[DFT-r2SCAN] La₂CF₂ (space group P3̄m1): C11 = 169 GPa, C12 = 76.5 GPa, C13 = 64.9 GPa, C33 = 159 GPa, C44 = 51.5 GPa, C14 = 4.7 GPa
[r²SCAN+rVV10] C₁₆H₁₂FeN₈ (space group C2/c): C46 = -0.2 GPa
[DFT-r2SCAN] Ca₃Fe₂Ge₄ (space group C2/m): C46 = -3.7 GPa
[r²SCAN+rVV10] C16H26Cu2N4O12 (space group P-1): C44 = 9.7 GPa, C55 = 28.2 GPa, C66 = 13.0 GPa, C14 = 3.2 GPa, C15 = 14.2 GPa, C16 = -0.1 GPa
[r²SCAN+rVV10] Ba2SrSb2 (space group P21/c): C11 = 40.8 GPa, C12 = 19.4 GPa, C13 = 11.6 GPa, C22 = 49.1 GPa, C23 = 24.6 GPa, C33 = 42.8 GPa
[DFT-r2SCAN] CsSmP₄O₁₂ (space group P2₁/c): C44 = 50.2 GPa, C55 = 34.9 GPa, C66 = 41.5 GPa, C15 = -7.5 GPa, C25 = -15.0 GPa, C35 = -7.1 GPa
[DFT-r2SCAN] Ge₂P₂S₆ (space group P2₁/c): C46 = -2.3 GPa
[DFT-r2SCAN] Rh₂Cd₅ (space group Pbam): C44 = 32.3 GPa, C55 = 43.8 GPa, C66 = 25.6 GPa
[r²SCAN+rVV10] ordered Mg₀.₅Cd₀.₅Te (space group Cm): C46 = 4.2 GPa
[DFT-r2SCAN] Y₃ScSe₄ (space group Cmmm): C11 = 134 GPa, C12 = 24.4 GPa, C13 = 95.4 GPa, C22 = 207 GPa, C23 = 24.5 GPa, C33 = 134 GPa
[DFT-r2SCAN] BaCu(PO4)Cl (space group P212121): C11 = 124 GPa, C12 = 41.7 GPa, C13 = 34.5 GPa, C22 = 86.9 GPa, C23 = 47.3 GPa, C33 = 101 GPa
[DFT-r2SCAN] Cs₂TiP₄O₁₃ (space group P1̄): C24 = 2.2 GPa, C25 = 2.1 GPa, C26 = -9.9 GPa, C34 = 3.7 GPa, C35 = 0.4 GPa, C36 = -0.2 GPa
[DFT-r2SCAN] YPt₂GaSi (space group P4/nmm): C11 = 213 GPa, C12 = 97.3 GPa, C13 = 140 GPa, C33 = 218 GPa, C44 = 60.8 GPa, C66 = 10.2 GPa
[DFT-r2SCAN] CsOsC₃O₃Cl₃ (space group P2₁/c): C46 = -0.2 GPa
[DFT-r2SCAN] Mn3Co (space group P-1): C44 = 80.9 GPa, C55 = 45.9 GPa, C66 = 67.4 GPa, C14 = 12.8 GPa, C15 = 5.0 GPa, C16 = -3.7 GPa
[DFT-r2SCAN] Ti₇Ga₃ (space group C2/m): C44 = 91.2 GPa, C55 = 36.8 GPa, C66 = 78.7 GPa, C15 = 20.7 GPa, C25 = -0.1 GPa, C35 = -17.7 GPa
[r²SCAN+rVV10] La4Bi2AsP (space group P2/m): C46 = 17.8 GPa
[DFT-r2SCAN] VAlGe (space group P4/nmm): C11 = 173 GPa, C12 = 122 GPa, C13 = 72.3 GPa, C33 = 320 GPa, C44 = 68.8 GPa, C66 = 90.2 GPa
[r²SCAN+U+rVV10] C7H10CoN2O11 (space group P-1): C11 = 28.8 GPa, C12 = 19.9 GPa, C13 = 12.8 GPa, C22 = 49.3 GPa, C23 = 21.0 GPa, C33 = 70.0 GPa
[r²SCAN+rVV10] C₁₀H₂₄AlN₃ (space group P1̄): C45 = 1.4 GPa, C46 = 1.5 GPa, C56 = -1.0 GPa
[DFT-r2SCAN] Y₂Pt₆Si (space group C2/m): C46 = 0.0 GPa
[r²SCAN+rVV10] Pd₃Te₄ (space group R3̄m): C11 = 123 GPa, C12 = 62.5 GPa, C13 = 43.4 GPa, C33 = 72.4 GPa, C44 = 27.3 GPa, C14 = 13.6 GPa
[DFT-r2SCAN] Ti₃VC₂As₂ (space group P3m1): C11 = 255 GPa, C12 = 166 GPa, C13 = 137 GPa, C33 = 317 GPa, C44 = 165 GPa, C14 = 1.9 GPa
[r²SCAN+U] Ti₁₇O₂₄N₆ (space group C2): C11 = 329 GPa, C12 = 148 GPa, C13 = 124 GPa, C22 = 281 GPa, C23 = 95.3 GPa, C33 = 281 GPa
[DFT-r2SCAN] Zr2TaCu6 (space group P6/mmm): C11 = 263 GPa, C12 = 117 GPa, C13 = 98.1 GPa, C33 = 227 GPa, C44 = 54.5 GPa
[DFT-r2SCAN] Y₃Cu₂Si₄ (space group C2/m): C11 = 185 GPa, C12 = 62.0 GPa, C13 = 51.5 GPa, C22 = 215 GPa, C23 = 67.5 GPa, C33 = 203 GPa
[DFT-r2SCAN] Lu(CH3ON)2(HCO2)3 (space group C2): C46 = 0.9 GPa
[DFT-r2SCAN] Ag₅VS₄Cl₂ (space group Amm2): C11 = 68.3 GPa, C12 = 41.7 GPa, C13 = 40.6 GPa, C22 = 69.9 GPa, C23 = 50.6 GPa, C33 = 65.0 GPa
[r²SCAN+rVV10] ErW(CN)₈·4H₂O (space group P4/nmm): C11 = 75.8 GPa, C12 = 14.2 GPa, C13 = 31.4 GPa, C33 = 43.6 GPa, C44 = 26.4 GPa, C66 = 7.3 GPa
[DFT-r2SCAN] HfN (hafnium nitride) (space group P6₃/mmc): C11 = 552 GPa, C12 = 154 GPa, C13 = 127 GPa, C33 = 580 GPa, C44 = 128 GPa
[DFT-r2SCAN] Ni₃Ir (space group I4/mmm): C11 = 324 GPa, C12 = 204 GPa, C13 = 195 GPa, C33 = 349 GPa, C44 = 149 GPa, C66 = 160 GPa
[DFT-r2SCAN] Sc₄Co₃Cu (space group P4/mmm): C11 = 177 GPa, C12 = 53.2 GPa, C13 = 64.9 GPa, C33 = 167 GPa, C44 = 55.2 GPa, C66 = 56.6 GPa